* Ga dangling bond (two As and one O neighbours) near the interface of Al₂O₃ on Ga-terminated GaAs(001), 0.8 Å into the GaAs from interface 1, the upper cation-terminated (001) face of GaAs against Al2O3, total charge +1, reaction: Ga-H + H in a bond of the channel → bare Ga + H2: HISS (remark: one path at one site in one model; the bonds that change differ from those named; not checked against measurements) energy of the transition state relative to the neutral dangling bond alone, H2 in the gas and a hole at the valence edge of GaAs 0.23 eV, energy of the final state relative to the neutral dangling bond alone, H2 in the gas and a hole at the valence edge of GaAs -1.03 eV